Calculated properties

[HSE06] monoclinic ZrO₂, Ir atom occupying a Zr lattice site (Ir_{Zr}), charge -2, spin 1/2, about C1 symmetry, nucleus: Zr with 7 O at 2.05 to 2.22 Å, 3.58 Å from the atom with the most spin (remark: hardly checked against measurements for such a metal; this charge is never the stable one; the isotropic part lacks core polarization): ⁹¹Zr anisotropic hyperfine coupling constant b (A∥ = a + 2b) = -0.80 MHz
[DD-PBE0 on HSE06 geometries] zircon-type ZrSiO₄, N–N defect pair (N_{O}–N_{O}), charge +1, spin 1/2, about C1 symmetry, nucleus: Zr with 6 O at 2.06 to 2.42 Å and 2 N at 2.16 to 2.25 Å, 2.16 Å from the atom with the most spin (remark: a lower, rearranged state exists; the isotropic part lacks core polarization): ⁹¹Zr anisotropic hyperfine coupling constant b (A∥ = a + 2b) = -2.53 MHz
[HSE06] monoclinic HfO2 (space group P21/c), Ti on Hf's site next to Zr on Hf's site, charge -1, spin 1/2, about C1 symmetry, nucleus: Zr with 7 O at 2.03 to 2.29 Å, part of the defect, 3.85 Å from the atom with the most spin (remark: hardly checked against measurements for such a metal; the isotropic part lacks core polarization): ⁹¹Zr anisotropic hyperfine coupling constant b (A∥ = a + 2b) = -0.24 MHz
[HSE06] ZrHfO₄ (space group Pc), vacancy–W defect pair (V_{O}–W_{Hf}), polar orthorhombic phase, Hf and Zr in alternate (001) planes, charge -1, spin 1/2, on the O site with 1 Hf and 2 Zr at a mean 2.11 Å, about C1 symmetry, nucleus: Zr with 6 O at 2.02 to 2.27 Å, 3.1 Å from the atom with the most spin (remark: hardly checked against measurements for such a metal; this charge is never the stable one; the ground state is unsure; the isotropic part lacks core polarization): ⁹¹Zr anisotropic hyperfine coupling constant b (A∥ = a + 2b) = -1.78 MHz